Calculated properties

## O vacancy with 2 added H near the a-SiO2/a-InGaZnO4 interface (model 2), 1.8 Å into the amorphous SiO2 from interface 2
hybrid DFT (HSE06) results
remark: one site in one model; the passivant doesn't stay bonded at the defect; binding against interstitial H probably comes from the glass's unlike sites, not an attraction; its depth differs with its charge; not checked against measurements
binding energy, positive = bound, referenced to 2 separate H interstitial atoms 5.0 Å into the amorphous SiO2, at E_F = E_mid(a-InGaZnO4): 0.59 eV